Computed values

With r²SCAN, we obtain for an O vacancy with added 2 F near the interface of SiO2 on Si0.5Ge0.5(001) strained to Si (0.3 Å into the Si0.5Ge0.5 from interface 1) (remark: one site in one model; one charge is only metastable; the same calculation in HSE06 missed its lab check) a (+2/+1) charge transition level above the VBM of Si₀.₅Ge₀.₅ of -0.30 eV, a (+2/0) charge transition level above the VBM of Si₀.₅Ge₀.₅ of -0.96 eV and a (+1/0) charge transition level above the VBM of Si₀.₅Ge₀.₅ of -1.62 eV.